DFT results

crystal; symmetry; theory; energy of mixing from BaCaTe4 and SrCaTe4 in the P4/nbm structure [meV/atom]
BaSrCa2Te8; P422; MS0; 1.886